First-principles data

Crystal	Symmetry	Case	Method	Result
Be2PN3	Cmc2_1, No. 36	aluminum at the beryllium position, optimal growth conditions for forming the defect	r²SCAN with HSE06 band edges	defect formation energy at the valence band maximum (q = +1) -2.26 eV
InSiSe3	P-31m, No. 162	nitrogen at the selenium position, optimal growth conditions for forming the defect	r²SCAN+rVV10 with HSE06 band edges	defect formation energy at the valence band maximum (q = +1) 2.24 eV; defect formation energy at the valence band maximum (q = -1) 4.31 eV